{"formula": "PF3⁻ formation from gaseous Mo(PF3)3 by electron-induced ion-pair dissociation, leaving Mo(PF3)2⁺", "xc": "ωB97M-V//ωB97X-D3(BJ)", "remark": "not checked against measurements; a ground state's spin is unsure", "thermodynamic threshold energy at 0 K [eV]": 9.52}
{"formula": "an O vacancy near the interface of HfO2/SiO2 on Si(001)", "case": "0.9 Å into the amorphous SiO2 from interface 4, the lower (001) face of Si against SiO2, at a site bonded to 2 Si", "xc": "HSE06", "remark": "one site in one model; a metastable level; not converged with the cell's size; this method missed its lab check; includes rebonding", "defect level for the vertical transition from charge +2 to +1, measured from the silicon valence band edge [eV]": 0.70, "relaxation energy after the vertical transition from charge +2 to +1 [eV]": 0.42, "1D configuration coordinate offset ΔQ, charge states +2/+1 [amu^½ Å]": 3.2}
{"formula": "amorphous HfSiO4 network", "case": "reaction Hf-O + NH3 → Hf-NH2 + H-O of one molecule with one Hf-O bond, at one 2.07 Å bond picked as typical, with the attacked Hf bonded to 6 O, and the leaving O to 1 Si and 2 Hf at angles of 100° and 141° to the bond, with the molecule beside it, before it reacts", "xc": "r2SCAN+rVV10", "remark": "a learned potential made the glass", "net Bader charge of the hafnium atom under attack [e]": 2.68, "Bader charge of the leaving oxygen [e]": -1.44, "Bader charge on the N atom of the molecule [e]": -1.28, "Bader charge of the transferred hydrogen [e]": 0.48}
{"formula": "non-crystalline In–Ga–Zn oxide with [In]:[Ga]:[Zn] = 2:2:1", "case": "In atom (with a share of the trapped electrons; neighbours O at 2.07, 2.12, 2.32 and 2.51 Å; nearest metal In at 2.74 Å; 2.64 Å from the defect) at interstitial H (charge -1; as a hydroxyl; nearest metals In at 2.6 Å, Ga at 2.7 Å, In at 2.8 Å, In at 2.9 Å and In at 2.9 Å)", "xc": "r2SCAN", "remark": "not checked against measurements; a learned potential made the glass; the structure isn't a minimum in HSE06; metals trap two of the electrons, and in HSE06 such forms are almost never as stable as charge +1; includes a lasting rearrangement of the glass; without the cell's charged background, about 0.2 eV higher per unit of positive charge; with the core hole its sign may differ", "initial-state In 1s core-level binding energy shift relative to the In average in the defect-free film [eV]": -0.01, "change in the atom's initial-state In 1s binding energy on introducing the defect [eV]": -0.04}
{"formula": "amorphous form of In2O3", "case": "O atom (bonded to 4 In at 2.07 to 2.33 Å), defect-free, quenched sample 4", "xc": "LAK on r2SCAN geometries", "remark": "such values missed their lab check; a learned potential made the glass", "C_Q (e²qQ/h) of ¹⁷O [MHz]": 1.36}
{"formula": "α-cristobalite SiO2(101) with 4.9 single silanols per nm²", "case": "surface O atom (bonded to Si, and to Mo of the adsorbate; 0.1 Å above the adsorbate-free surface's top heavy atom) beside the adsorbed product of the step O-MoOCl3* + H2S → O-MoOCl2(SH)* + HCl (earlier: MoOCl4 binds at O-H and loses Cl as HCl), coverage 0.61 per nm²", "xc": "PBEsol ΔSCF on r2SCAN+rVV10 geometries", "remark": "its lab check passed, but had no case like this; the product may have lower forms; less sure, as electrons probably drifted into a level that the hole pulls down", "O 1s XPS binding energy referred to the vacuum level of the surface before adsorption and calibrated to a single measured peak [eV]": 538.09, "O 1s chemical shift referenced to the substrate's own O 1s line [eV]": 0.15}
{"formula": "H-covered AlN(0001)-2×2 with N adatoms", "case": "reaction H* + H* → H2(g) (recombinative desorption) at an adatom and the nearest rest atom (N-H and Al-H), 1.00 nm² cell", "xc": "HSE06-D3(BJ)//r2SCAN+rVV10", "remark": "its k-points omit Γ, so the gap may be too wide", "vacuum-referenced LUMO level of the slab after the step and desorption of any gaseous product [eV]": -2.48}
{"formula": "Al2O3", "case": "recoiling Al atom, corundum structure, bonded to 6 O, 190-atom cell at 0 K, kicked about 3° off the line of one of its bonds, towards that neighbour, 3° from pointing at a bonded neighbour, 115° from the c axis, on a line that passes 0.1 Å from the O atom 1.9 Å ahead, one trajectory after a recoil of 39.1 eV", "xc": "r2SCAN", "remark": "not checked against measurements", "excess energy of the relaxed damaged cell over the undamaged cell [eV]": 11.47}